First-principles data

* MgZr2Zn in P4/mmm: WC near-Fermi-level density of states (DOS, window half-width ≈ 0.2 eV) 0.910 states/eV per atom
* ZrAl2Si in I4/mmm: PBEsol near-Fermi-level density of states (DOS, window half-width ≈ 0.2 eV) 0.426 states/eV per atom, ⟨v_F⟩ 5.092 10⁵ m/s, arithmetic mean of the Voigt and Reuss shear moduli 81.16 GPa, isotropic Young's modulus in the Voigt–Reuss–Hill (VRH) scheme 198.2 GPa, elastic stiffness coefficient c11 217.2 GPa, elastic stiffness coefficient c12 117.0 GPa
* Sc2ZnSiO6 in R3: PBEsol elastic stiffness coefficient c13 60.73 GPa, elastic stiffness coefficient c33 92.17 GPa, elastic stiffness coefficient c44 63.53 GPa, Poisson's ratio (Voigt–Reuss–Hill average) 0.251, longitudinal sound velocity v_l (polycrystalline) 6.980 km s⁻¹, polycrystalline shear wave velocity 4.028 km s⁻¹
* K2MgSnS4 in I-42m: r2SCAN+D3(BJ)-ATM calculated minimum direct band gap 3.087 eV